First-principles data

Au6CuPdIn2 in P3m1 (superlattice with a 2 + 2 repeat) was studied in HSE06 hybrid DFT (remark: doubtful: it includes the strain energy of another functional's geometry), where its formation energy equals -0.08 eV per atom. YScC3N6 in Cm (superlattice with a 1 + 1 repeat) was studied in mBEEF (remark: doubtful: it includes the strain energy of another functional's geometry), where its formation energy equals -0.89 eV per atom. Within PET-OMat-S (machine-learned potential), VMoMnGe in F-43m (remark: not the ground state) is found to have a formation energy of -0.09 eV per atom. LiPdAu in P-4m2 (superlattice with a 2 + 2 repeat) was studied in r2SCAN meta-GGA, where its formation energy equals -0.31 eV per atom. Within HSE06 hybrid DFT, BaAu2AlGa in Pmm2 (superlattice with a 1 + 1 repeat) (remark: doubtful: it includes the strain energy of another functional's geometry) is found to have a formation energy of -0.58 eV per atom. GdErB3C2 in Amm2 (superlattice with a 1 + 1 repeat) was studied in r2SCAN meta-GGA, where its formation energy equals -0.66 eV per atom. Within DFT-LDA, Cu2AlInBr8 in C2 (superlattice with a 1 + 1 repeat) (remark: doubtful: it includes the strain energy of another functional's geometry) is found to have a formation energy of -0.95 eV per atom. Nb2AlGa in P2/c (superlattice with a 2 + 2 repeat) was studied in GAM (remark: doubtful: it includes the strain energy of another functional's geometry), where its formation energy equals -0.34 eV per atom. NiPtCu6 in I4mm (1 + 1 superlattice) was studied in PET-OMat-S (machine-learned potential), where its formation energy equals -0.06 eV per atom. Within PET-OMAD-S (machine-learned potential), NbAsP in Cm is found to have a formation energy of -0.67 eV per atom. Within r2SCAN meta-GGA, CsBaSb in P63/mmc is found to have a formation energy of -0.99 eV per atom. Cr6CoRh in P-4m2 (2 + 2 superlattice) was studied in DFT (PBEsol), where its formation energy equals 0.05 eV per atom.